RuAl (Pm-3m), adsorbed F* on the (110) facet, on unreconstructed stepped (5 4 -1) with 10.9 Å terraces and step edges parallel to [1-11], one F every 10.3 Å along the step direction; r²SCAN+rVV10 on rescaled PBEsol geometries (remark: this method missed its lab check; run without spin, though a magnetic state may lie lower); step-edge binding energy E<sub>b</sub> (most favourable terrace site to most favourable step site, positive for attraction to the step): 0.75 eV; change in step energy per unit length on moving F from the terrace to the step: -72 meV/Å; log10 enrichment factor of the preferred step site over the preferred terrace site from dilute-limit Boltzmann statistics at 25 °C: 12.6; log10 enrichment factor of the preferred step site over the preferred terrace site from dilute-limit Boltzmann statistics at 200 °C: 7.9; log10 enrichment factor of the preferred step site over the preferred terrace site from dilute-limit Boltzmann statistics at 400 °C: 5.6
Al (Fm-3m), adsorbed O* on the (111) facet, oxygen coverage of one atom per 8.5 Å of step, on unreconstructed vicinal (332) with terraces of width 13.1 Å and close-packed B steps exposing triangular microfacets; DFT-PBEsol (remark: the same calculation in r2SCAN+rVV10 missed its lab check; the binding is too near zero to tell its sign); step-edge binding energy E<sub>b</sub> (most favourable terrace site to most favourable step site, positive for attraction to the step): -0.02 eV; change in step energy per unit length on moving O from the terrace to the step: 3 meV/Å; log10 enrichment factor of the preferred step site over the preferred terrace site from dilute-limit Boltzmann statistics at 25 °C: -0.4; log10 enrichment factor of the preferred step site over the preferred terrace site from dilute-limit Boltzmann statistics at 200 °C: -0.3; log10 enrichment factor of the preferred step site over the preferred terrace site from dilute-limit Boltzmann statistics at 400 °C: -0.2
Rh (Fm-3m), copper as a solute on the (111) face, copper coverage of one atom per 8.0 Å of step, on unreconstructed vicinal (332) with terraces of width 12.3 Å and close-packed B steps exposing triangular microfacets; RPBE on rescaled PBEsol geometries (remark: the same calculation in r2SCAN+rVV10 missed its lab check); step-edge binding energy E<sub>b</sub> (most favourable terrace site to most favourable step site, positive for attraction to the step): 0.20 eV; change in step energy per unit length on moving Cu from the terrace to the step: -25 meV/Å; log10 enrichment factor of the preferred step site over the preferred terrace site from dilute-limit Boltzmann statistics at 25 °C: 3.4; log10 enrichment factor of the preferred step site over the preferred terrace site from dilute-limit Boltzmann statistics at 200 °C: 2.1; log10 enrichment factor of the preferred step site over the preferred terrace site from dilute-limit Boltzmann statistics at 400 °C: 1.5